First-principles data

Formula & Symmetry & System & Functional & Remark & Result \\
\hline
body-centered tetragonal indium & - & substitutional Pt dopant (PtIn), 1 in 32 & HSE06 & - & density of states within about 0.4 eV of the Fermi energy 0.405 states/eV per atom \\
orthorhombic Ba$_3$SnO & Imma & S on the O site (SO), 1 in 6 & BEEF-vdW & doubtful: it includes the strain energy of another functional's geometry & substitution energy 1.86 eV \\
tetragonal MgRhCu$_2$ & P4/mmm & neutral vacant Cu site (VCu), 32-atom cell & HSE06 & - & density of states within about 0.4 eV of the Fermi energy 0.352 states/eV per atom \\
TiPt2 & Immm & - & PBEsol & - & average volume per atom 15.0 Å³ per atom \\
tetragonal PtNi$_4$Cu$_4$(100) & I4/mmm & 11.4 Å film & PBEsol & doubtful: a missing or small moment may come from starting with too little spin, or none & E$_{vac}$ − E$_F$ 4.59 eV \\
Mo2CrRuN4 & P-3m1 & (10-10) surface, 4.9 Å film & r2SCAN & - & E$_{vac}$ − E$_F$ 4.83 eV \\
NaCl-type strontium sulphide(110) & - & 6.3 Å film & HSE06+BSE & - & lowest direct exciton binding energy 0.952 eV; excitation energy of the lowest-lying bright excitonic state 1.266 eV \\
orthorhombic Mg$_2$PN$_3$ & Cmc2$_1$ & Pd on the Mg site (PdMg), 1 in 12 & r2SCAN & - & substitution energy 4.46 eV \\
ε1-copper germanide(001) & Pmmn & 13.5 Å film & PBEsol & - & γ$_{surf}$ 1.15 J m-2 \\
triclinic TiRhPtCu & P$\bar{1}$ & - & PBEsol & - & theoretical energy gap 0.00 eV \\
MgBe2Se3 & Cc & (010) surface, 11.5 Å film & r2SCAN & - & electron affinity (EA) 2.71 eV \\
Sc3Ga3Al2N8 & P-4 & neutral Sc-on-Ga antisite (site 2 of 2), 32-atom cell, from the pure elements & PBEsol & - & formation energy -1.96 eV \\